First-principles data

When splitting of CHCC* into CH* + C2* on the mixed aluminum/cobalt-terminated CoAl(110) surface is calculated with RPBE//rev-vdW-DF2 (remark: not checked against measurements; the program warned about an electronic state), the reaction energy with each species adsorbed separately is -0.08 eV.

When a Zn atom (neighbours O at 1.95, 1.99, 2.03 and 2.11 Å; nearest metal Zn at 2.89 Å; 2.04 Å from the defect) at an O vacancy (charge +2; the missing O was bonded to 1 In and 4 Zn; nearest metals Zn at 2.0 Å, Zn at 2.0 Å, In at 2.3 Å, Zn at 2.8 Å and Zn at 2.9 Å) in amorphous In-Zn oxide (In:Zn = 1:3) is calculated with HSE06 on r2SCAN geometries (remark: such values missed their lab check; a learned potential made the glass), the C_Q (e²qQ/h) of ⁶⁷Zn is 25.9 MHz and the η_Q is 0.70.

We ran transition-state theory on rev-vdW-DF2//r2SCAN+rVV10 on the reaction CH3* + H* → CH4(g) (recombinative desorption) at two bonded surface atoms (Si-CH3 and Ge-H) on otherwise H-passivated Si(110) surface (1.25 nm² cell) (remark: r2SCAN+rVV10 missed its lab check on barriers; a higher saddle may lie on the way) and found that its log10 of the rate coefficient for crossing the barrier, in s⁻¹, at 400 °C is -4.4, its log10 of the rate coefficient for crossing the barrier, in s⁻¹, at 600 °C is -0.4, its log10 of the rate coefficient for crossing the barrier, in s⁻¹, at 800 °C is 2.2 and its log10 of the rate coefficient for crossing the barrier, in s⁻¹, at 1000 °C is 4.0.

When Al vacancy in RhAl in Pm-3m is calculated with RPBE + dilute-defect thermodynamics (remark: the same calculation in r2SCAN missed its lab check on diffusion in compounds), the effective formation energy at 300 °C in the stoichiometric crystal is 0.76 eV, the Arrhenius formation energy at 300 °C in Al-rich material (0.2 at.% excess Al) is 1.52 eV and the Arrhenius formation energy at 300 °C in Rh-rich material (0.2 at.% excess Rh) is 0.00 eV.

We ran r2SCAN+rVV10 on one NH3 molecule in hydrogenated amorphous silicon carbonitride (SiCN:H) with 21% H (modelled as Si46N32C26H28) (at one cell's bottleneck, in a ring of 9 Si, 3 C and 6 N atoms, centred 1.9 Å from the nearest atom of the undisturbed glass, closest contact H to H 1.66 Å) (remark: not checked against measurements; the glass is a bond-switching model; for the intact gas, which may also react with the glass) and found that its activation energy for permeation, from the gas phase to the top of the easiest path through the glass is 1.25 eV, its activation energy for diffusion, from the most stable site to the top of the easiest path through the glass is 1.98 eV and its change in the permeation barrier due to zero-point motion is 0.12 eV.

When the reaction [C4H9N]H* + RuO4 → [C4H9N]ORuO2(OH)* at a full inhibitor layer of butylamine (bound by BuNH2 → C4H10N* + ½ H2; 6.1 per nm²) on bare Cu(111) slab (1.48 nm² cell) is calculated with r2SCAN+rVV10 (remark: an unconfirmed saddle), the d_TS(H–O), reacting atoms is 1.10 angstrom, the d_TS(C–O), reacting atoms is 2.26 angstrom and the d_TS(C–H), reacting atoms is 1.49 angstrom.

We ran r2SCAN+rVV10 on t-HfO2:Ca (P42/nmc) with 6.25% Ca on the cation sublattice and 3.12% charge-compensating V_O on the O sublattice (clamped to the polar phase's (111) plane at +2% biaxial strain, in its own lowest orientation, one quasi-random Hf30Ca2O62 cell) (remark: this method missed its lab check; the tetragonal cell is distorted, and is tetragonal only on average; functionals disagree widely) and found that its ⟨ε^S⟩, static relative permittivity is 39.8, its static permittivity normal to the film at fixed strain, with its fourfold axis at about 55° to the film's normal is 22.7, its ε_min^S (static, smallest principal value) is 21.0, its intermediate principal value of the clamped static dielectric tensor is 24.5 and its largest principal static ε_r at constant strain is 73.8.

We ran DFT (r2SCAN) on interfacial Si in the Rh(111)/SiO2(0001) coincidence interface (crystalline SiO2, α-quartz structure, O-terminated) (one solute atom per 0.81 nm², matched at 13:4 surface cells, rotated by 13.9°, SiO2 strained by -1.5% and -1.5%) (remark: this method missed its lab check; an idealized interface, with no sites tried inside the SiO2; a lower, rearranged form isn't counted; the host has moments that may be an artifact; the fracture surfaces are metastable; the bare oxygen-rich face may have a lower form) and found that its free-surface minus interface segregation energy per solute atom (Rice-Wang, negative = embrittling), with the solute on the Rh fracture surface is 0.41 eV and its Δ(2γ_int), solute on the Rh fracture surface is 0.08 J/m2.

We ran r2SCAN ΔSCF on a phosphorus vacancy (V_P) in InP (indium monophosphide) (charge -1, atom: In with 3 P at 2.59 to 2.74 Å and 1 In at 3.04 Å, 2.2 Å from the defect) (remark: such values missed their lab check, which had only other elements; one k-point can split like atoms by about 0.3 eV) and found that its In 3d core-level binding energy shift from the defect-free crystal is -0.46 eV, its initial-state contribution to the In 3d core-level shift relative to the perfect crystal is -0.26 eV and its final-state contribution to the In 3d core-level shift relative to the perfect crystal is -0.20 eV.

We ran rev-vdW-DF2 on one P atom filling a single Al vacancy in the top atomic layer of the Al-terminated (110) facet of Al3Ta (remark: this method missed its lab check on pure metals) and found that its substitution energy E_sub with PH3 gas minus 3/2 H2 as the P reservoir and solid Al as the Al reservoir is -0.56 eV and its E_seg (vs. equivalent site 5.3 Å deep, negative when this site is preferred) is -0.90 eV.

We ran ωB97M-V//r2SCAN+rVV10 on SiCl4 adsorbed on hydroxylated wurtzite ZnO(10-10), with 3.0 terminal OH, 3.0 bridging OH and 3.0 H2O per nm² (coverage 0.75 per nm², intact) (remark: not checked against measurements; partly dissociated, with a bond stretched by over 18%; at best metastable, as a reacted form is lower in r2SCAN+rVV10; a bond of the surface opens) and found that its binding energy to the surface (negative if bound) is -0.94 eV.

When an inhibitor layer of butyltrihydroxysilane (bound by Si(nBu)(OH)3 + OH* → SiC4H11O3* + H2O) on amorphous HfO2 surface with an OH density of 6.7 nm⁻² (1.19 nm² cell) is calculated with HSE06-D3(BJ)//r2SCAN+rVV10 (remark: r2SCAN+rVV10 missed its lab check on layers' densities and losses; one patch of a glass that a learned potential made; sensitive to the site; some protons have moved), the differential reaction energy per molecule between coverages of 0 and 0.8 nm⁻² is -1.77 eV, the differential reaction energy per molecule between coverages of 0.8 and 1.7 nm⁻² is -1.43 eV, the differential reaction energy per molecule between coverages of 1.7 and 2.5 nm⁻² is -1.03 eV, the differential reaction energy per molecule between coverages of 2.5 and 3.3 nm⁻² is -1.12 eV, the differential reaction energy per molecule between coverages of 3.3 and 4.2 nm⁻² is -0.51 eV and the differential reaction energy per molecule between coverages of 4.2 and 5 nm⁻² is -0.11 eV.

We ran DFT (r2SCAN) on an In atom (bonded to 5 O; 3.61 Å from the defect) at an O vacancy holding one H (charge +1; as H on metal; the missing O was bonded to 3 In and 1 Zn; nearest metals Zn at 2.0 Å, In at 2.2 Å, In at 2.5 Å, In at 2.5 Å and In at 3.6 Å) in amorphous indium gallium zinc oxide with an atomic ratio of In:Ga:Zn = 3:1:2 (remark: not checked against measurements; a learned potential made the glass; without the cell's charged background, about 0.2 eV higher per unit of positive charge; with the core hole its sign may differ) and found that its In 1s binding energy shift in the initial-state approximation, relative to the In mean in the pristine film is -0.05 eV and its initial-state contribution to the In 1s binding energy shift, referenced to the same atom with no defect present is 0.05 eV.

We ran r2SCAN+rVV10 on the band of the Ga-F stretch of F bonded to Ga (4 modes per cell) on fluorinated β-Ga2O3(010), with 2.9 terminal F and 8.7 bridging F per nm² (1.4 nm² cell) (remark: such values missed their lab check in r2SCAN+rVV10; noisy force constants) and found that its intensity-weighted band center in the harmonic approximation is 680 cm-1.

We ran LAK + Boltzmann transport with a constant mean free path on CaPtCd in Pnma (r2SCAN structure, axes b < a < c) (remark: the same calculation in r2SCAN missed its lab check) and found that its ordinary Hall coefficient for B ∥ a and ω_cτ ≪ 1 at 295 K (R_H < 0 for electrons) is 0.137 ×10⁻¹⁰ m³/C, its initial slope dρ_H/dB of the ordinary Hall resistivity for B ∥ b at 295 K (negative if electron-like) is -3.36 ×10⁻¹⁰ m³/C, its ordinary part of the weak-field Hall coefficient at 295 K for H//c (R_H < 0 if electron-like) is -1.44 ×10⁻¹⁰ m³/C and its ordinary Hall effect (OHE) coefficient averaged over orientations at 295 K (weak field, negative for electrons) is -1.55 ×10⁻¹⁰ m³/C.

When Li and In co-doped wurtzite ZnO (16.7% and 16.7% of cation sites, respectively) (stress-free, one quasi-random Zn32Li8In8O48 cell) is calculated with r2SCAN+rVV10, the mean in-plane Born effective charge of Zn (plane normal to c) is 2.07 e, the mean Z*_33 of Zn (3 ∥ c) is 2.10 e, the mean in-plane Born effective charge of Li (plane normal to c) is 1.03 e, the mean Z*_33 of Li (3 ∥ c) is 1.05 e, the mean in-plane Born effective charge of In (plane normal to c) is 2.90 e and the mean Z*_33 of In (3 ∥ c) is 3.20 e.

We ran PBEsol ΔSCF on r2SCAN+rVV10 geometries on a Si atom (in C4H11NSi; bonded to 2 C and N, and to N of the surface) of reacted SiMe3(NMe2) (split into C4H11NSi (on N and Si), H (on N) and CH3 (on Si)) on clean β-Si3N4(0001) slab (coverage 0.67 per nm²) (remark: its lab check passed, but had no case like this; the surface is metastable, as it has a lower form; other products may be lower) and found that its Si 2p3/2 XPS binding energy referred to the vacuum level of the surface before adsorption and calibrated to a single measured peak is 107.71 eV and its Si 2p3/2 chemical shift referenced to the substrate's own Si 2p3/2 line is 0.98 eV.

When an O atom (bonded to 1 H at 0.98 Å and 2 Si at 1.77 to 1.78 Å; bonded to the added H; 4.8 Å into the amorphous SiO2 from the interface) at interstitial H (charge +1; 5.4 Å into the amorphous SiO2 from the interface) in a stack of SiO2-covered Si(001) (model #2) is calculated with PBEsol ΔSCF on HSE06 geometries (remark: atoms' shifts narrowly missed their lab check; one small model of the interface; a final state kept from drawing electrons into an empty level), the O 1s core-level shift relative to the same atom in the defect-free structure is 3.82 eV, the O 1s binding-energy shift excluding final-state screening, vs. the same atom with no defect is 3.64 eV and the core-hole screening contribution to the O 1s shift with respect to the same atom in the absence of the defect is 0.18 eV.

When [Ge(OH)4](aq) + C3H4O4 ⇌ [Ge(C3H3O4)(OH)3(H2O)](aq) (ligand, in any protonation state: malonate) is calculated with ωB97M-V/SMD//B3LYP-D4 with 12 explicit outer waters (remark: not checked against measurements, and ωB97M-V/SMD's mean absolute error on binding constants is 1.8 log units), the decimal logarithm of the equilibrium constant K at 25 °C is -0.7 and the Δ_rG° at 25 °C is 4.0 kJ/mol.

We ran r2SCAN-D4//ωB97X-D3(BJ) on the reaction SiHFBrI(g) + e⁻ → SiHFI⁻(g) + Br(g) (remark: not checked against measurements) and found that its thermochemical threshold at 0 K is 1.74 eV.

When initially bare α-Al2O3(0001), after replacing 5.1 O per nm² by 2 Cl each (1.37 nm² cell) is calculated with r2SCAN+rVV10 (remark: a rebuilt layer, which a real surface needn't reach; from a provisional projection), the mean Cl-Al ICOHP for added Cl bonded to 1 Al is -7.45 eV and the mean BO(Cl–Al) by ICOBI, added Cl bonded to 1 Al is 0.91.

When the etch step (*Si)3Si• + CF4(g) → (*Si)3SiF + CF3(g) (the dangling bond taking F from CF4) on Si(111) with a single hydrogen atom chemisorbed on each first-layer silicon atom (1.15 nm² cell) is calculated with HSE06-D3(BJ)//r2SCAN+rVV10 (remark: not checked against measurements), the energy of adsorption before reaction (negative = favourable) is -0.12 eV, the E_rxn (non-interacting products minus non-interacting reactants) is -0.14 eV, the energy of reaction from infinitely separated reactants to surface-bound products prior to desorption is -0.29 eV and the desorption energy of the gas-phase product is 0.14 eV.

We ran DFT (r2SCAN) on a Zn atom (bonded to 4 O at 1.91 to 2.11 Å) in amorphous In-Ga-Zn oxide (In:Ga:Zn = 1:1:2) (defect-free, quenched sample 6) (remark: such values missed their lab check; a learned potential made the glass) and found that its C_Q (e²qQ/h) of ⁶⁷Zn is 23.7 MHz and its η_Q is 0.18.

When ZrOBr⁺ formation from gas-phase ZrOBr2 (e⁻ + ZrOBr2 → ZrOBr⁺ + Br + 2e⁻) is calculated with CCSD(T)//ωB97X-D3(BJ) (remark: not checked against measurements), the thermochemical threshold at 0 K is 11.55 eV.